{"compound": "Hf₄SeS₃Te₄", "system": "2D slab", "method": "AM05", "remark": "doubtful: it includes the strain energy of another functional's geometry", "mixing energy relative to isostructural HfSeTe and HfSTe sheets [meV atom⁻¹]": -0.541}